According to rev-vdW-DF2, an ordered monolayer of the alkyne C6H10 (R-C≡CH → RCC* + ½ H2, R = butyl) on bare Al(111) (4.15 molecules per nm², 2 per cell) (remark: this kind of calculation missed its lab check; such tilts were far too large) has a mean tilt angle θ of the tails relative to the surface normal of 67.5 °.
According to rev-vdW-DF2, an ordered monolayer of C6H6O (R-OH → RO* + H*, R = phenyl, H* on a surface anion) on pristine MgO(100) (molecular coverage 3.79 nm⁻², 2 per periodic cell) (remark: this kind of calculation missed its lab check; such tilts were far too large; protons moved, so the layer isn't quite the equation's product) has a mean tilt angle θ of the tails relative to the surface normal of 47.5 °.